First-principles data

PET-OMat-S (machine-learned potential) run on manganese tin nitride (Mn4SnN4) in P-43m finished: shear modulus (Hill average) = 22.15 GPa, Young's modulus (Hill average) = 62.23 GPa, elastic constant C11 = 183.7 GPa, elastic constant C12 = 70.85 GPa, elastic constant C44 = 10.43 GPa
GFN1-xTB (tight binding) run on wurtzite Si0.5Ge0.5 finished: shear modulus (Hill average) = 37.59 GPa, Young's modulus (Hill average) = 96.75 GPa, energy relative to the Cm structure = 31.01 meV/atom, Poisson's ratio (Hill average) = 0.287, Vickers hardness (empirical estimate) = 5.676 GPa
GFN1-xTB (tight binding) run on ruthenium cobalt silicide (RuCo3Si8) in C2/m finished: shear modulus (Hill average) = 33.76 GPa, Young's modulus (Hill average) = 94.70 GPa
PET-MAD-S 1.6 (machine-learned potential) run on NaScAl4 intermetallic in Pm finished: shear modulus (Hill average) = 23.89 GPa, Young's modulus (Hill average) = 63.48 GPa
PBE+D3(BJ) run on CsCl-type CsBr in Pm-3m finished: shear modulus (Hill average) = 8.78 GPa, Young's modulus (Hill average) = 21.97 GPa, elastic constant C11 = 29.59 GPa, elastic constant C12 = 7.23 GPa, elastic constant C44 = 7.47 GPa [lab value: shear modulus 8.6 GPa, Young's modulus 22.4 GPa (polycrystal, 293 K, Hill average computed from single-crystal elastic constants), C11 30.7 GPa, C12 8.4 GPa (CsCl type, single crystal, 298 K), C44 7.6 GPa (single crystal, 298 K, adiabatic)]
r2SCAN run on cadmium telluride (CdTe) finished: shear modulus (Hill average) = 14.47 GPa, Young's modulus (Hill average) = 38.80 GPa, elastic constant C11 = 52.19 GPa, elastic constant C12 = 34.90 GPa, elastic constant C44 = 20.42 GPa [lab value: shear modulus 14.2 GPa, Young's modulus 36.52 GPa (cubic), C11 53.8 GPa (zinc blende, 298 K), C12 36.8 GPa (cubic, single crystal), C44 20.18 GPa (zinc blende, 298 K)]
MACE-MPA-0 (machine-learned potential) run on ordered AlAs0.5Sb0.5 in P-4m2 finished: shear modulus (Hill average) = 28.29 GPa, Young's modulus (Hill average) = 73.39 GPa, elastic constant C11 = 102.1 GPa, elastic constant C12 = 27.53 GPa, elastic constant C13 = 48.91 GPa, elastic constant C33 = 88.26 GPa
MACE-MPA-0 (machine-learned potential) run on AlNbN2 in R-3m finished: shear modulus (Hill average) = 152.6 GPa, Young's modulus (Hill average) = 383.9 GPa, elastic constant C11 = 461.3 GPa, elastic constant C12 = 194.4 GPa, elastic constant C13 = 125.7 GPa, elastic constant C33 = 565.4 GPa
PBEsol run on SnGe in F-43m finished: shear modulus (Hill average) = 30.22 GPa, Young's modulus (Hill average) = 76.07 GPa, elastic constant C11 = 81.38 GPa, elastic constant C12 = 38.01 GPa, elastic constant C44 = 37.75 GPa, Poisson's ratio (Hill average) = 0.258
PBE+D3(BJ) run on ordered GaTe0.25Se0.5S0.25 in P3m1 finished: shear modulus (Hill average) = 19.00 GPa, Young's modulus (Hill average) = 47.17 GPa, elastic constant C11 = 88.68 GPa, elastic constant C12 = 23.24 GPa, elastic constant C13 = 11.40 GPa
rigid-ion Morse (force field) run on barium zirconium oxide (BaZr2O5) in C2/m finished: shear modulus (Hill average) = 66.47 GPa, Young's modulus (Hill average) = 170.1 GPa, Poisson's ratio (Hill average) = 0.280, longitudinal speed of sound in a polycrystal = 6.338 km/s, transverse speed of sound in a polycrystal = 3.506 km/s, elastic Debye temperature = 468.0 K
MACE-MPA-0 (machine-learned potential) run on ordered Mg0.2Zn0.8O in I-4 finished: shear modulus (Hill average) = 42.35 GPa, Young's modulus (Hill average) = 114.3 GPa, elastic constant C11 = 171.3 GPa, elastic constant C12 = 96.05 GPa, elastic constant C13 = 112.1 GPa, elastic constant C33 = 155.6 GPa